Computed values

Within GFN1-xTB (tight binding), B₃NP₂ (space group Imm2, no. 44) (+2% biaxial strain in the (100) plane) is found to have a volume of 10.1 Å³/atom. Within SevenNet-0 (machine-learned potential), AgAuSe (space group Cmcm, no. 63) is found to have a lowest optical phonon at the zone centre (negative if imaginary) of 30.32 cm⁻¹. MgZn₃O₄ (space group Cm, no. 8) (+3% biaxial strain in the (001) plane) was studied in PW91, where its mean electron mass equals 0.20 m_e. Sc₂InAl₂N₅ (space group R3̄m, no. 166) (+4.5% biaxial strain in the (0001) plane) was studied in PBEsol, where its strain normal to the (0001) plane equals -1.799 %. Within r2SCAN+rVV10, GeSi₂O₆ (space group C222, no. 21) (at 6 GPa) is found to have a calculated smallest direct gap of 5.086 eV. Within PBEsol, Y₂Au₂MgSn (space group P3m1, no. 156) is found to have a density of states within about 0.2 eV of the Fermi level of 0.776 states/eV per atom. CeAlSn (space group I4₁md, no. 109) (-2.4% biaxial strain in the (001) plane) was studied in r2SCAN (remark: doubtful: the cells may be in different spin or electronic states, so their differences needn't come from the stated change), where its density of states within about 0.2 eV of the Fermi level equals 0.270 states/eV per atom, its spin polarisation near the Fermi level equals 24.52 % and its largest spin moment on one atom equals 0.945 μB. Within LDA, BaFCl (space group F4̄3m, no. 216) (at 4 GPa) is found to have a lattice constant a of 6.578 Å, a density of 4.475 g/cm³ and a mean distance to the nearest neighbour of 2.848 Å. Experimentally, BaFCl (phase not stated) at ambient pressure has a density of 4.51 g/cm³ (291 K, tetragonal).